Calculated properties

SCAN run on ZrS2, sheet, -1.5% uniaxial strain along a shortest lattice vector finished: electron affinity = 5.3 eV
DFT (PBEsol) run on YBi2 (space group #64) finished: enthalpy of formation = -0.6 eV per atom